DFT results

r²SCAN+rVV10 predicts that a slab model of the orthorhombic Pca21 Hf<sub>0.5</sub>Zr<sub>0.5</sub>O<sub>2</sub> (111) surface (free-standing, 6 cation layers) (polar axis c, Hf and Zr in alternating planes, 1×2 cell, with 2 OH⁻ on the positive face and 2 H⁺ on the negative face, doped with 2 Y for Hf and 1 O vacancy per 91 Å² cell, dopants in the middle layers) (remark: not checked against measurements) has a solution energy (taking up bixbyite Y2O3 and giving off monoclinic HfO2) of 0.682 eV per Y.
LDA on r²SCAN+rVV10 geometries predicts that a free-standing (101) slab of tetragonal (P42/nmc) ZrO<sub>2</sub> with 6 cation layers (indexed on a 3.6 × 3.6 × 5.2 Å cell, bare, doped with 1 Y for Zr and 1 interstitial H per 45 Å² cell, dopants in the middle layers) (remark: not checked against measurements; the doped film is only metastable) has a solution energy (taking up bixbyite Y2O3 and H2O and giving off monoclinic ZrO2) of 0.054 eV per Y and a magnitude of the change on doping in the vacuum-level step of 0.30 eV.